Computed values

crystal & space group & system & theory & lowest optical phonon at the zone centre (negative if imaginary) [cm⁻¹] \\
\hline
orthorhombic Si2 Ta1 Ti1 & No. 65 & +1.6% biaxial strain in the (010) plane & r²SCAN & 45.27 \\
Mg2TiSiO6 & Cm & - & AM05 & 116.3 \\
orthorhombic Mo1 Ti1 & No. 65 & -2.4% uniaxial strain along [010] & SevenNet-l3i5 (machine-learned potential) & 112.2 \\
tetragonal Hf1 Nb1 O4 & No. 88 & - & MACE-MPA-0 (machine-learned potential) & 34.27 \\